NaLaO2 (sodium lanthanum oxide) (I41/amd, No. 141) | DD-r2SCANH with spin-orbit coupling | energy by which the lowest direct gap exceeds the band gap with the DD-r2SCANH functional: 0.00 eV
YCu3Te3 (R-3, No. 148) | DD-r2SCANH with spin-orbit coupling | energy by which the lowest direct gap exceeds the band gap with the DD-r2SCANH functional: 0.43 eV
NaLi3TeO5 (P-1) | DD-r2SCANH with spin-orbit coupling | energy by which the lowest direct gap exceeds the band gap with the DD-r2SCANH functional: 0.15 eV
RbTaB2O6 (Pmn21, No. 31) | DD-r2SCANH with spin-orbit coupling | energy by which the lowest direct gap exceeds the band gap with the DD-r2SCANH functional: 0.33 eV
SrBe2N2 (I4/mcm) | DD-r2SCANH with spin-orbit coupling | energy by which the lowest direct gap exceeds the band gap with the DD-r2SCANH functional: 0.12 eV
m-lithium zirconium oxide | DD-r2SCANH with spin-orbit coupling | energy by which the lowest direct gap exceeds the band gap with the DD-r2SCANH functional: 0.02 eV
MgSiF6 (magnesium fluosilicate) (P42nm, No. 102) | DD-r2SCANH | energy by which the lowest direct gap exceeds the band gap with the DD-r2SCANH functional: 0.00 eV
Ag3Au5S4 (P-1, No. 2) | DD-r2SCANH with spin-orbit coupling | energy by which the lowest direct gap exceeds the band gap with the DD-r2SCANH functional: 0.28 eV